[PET-MAD-S 1.6 (machine-learned potential)] Hf4PtRh (P4/mmm): VRH shear modulus G = 47.95 GPa, isotropic Young's modulus in the Voigt–Reuss–Hill (VRH) scheme = 128.3 GPa, c11 = 187.3 GPa, c12 = 120.4 GPa, c13 = 108.9 GPa, c33 = 150.8 GPa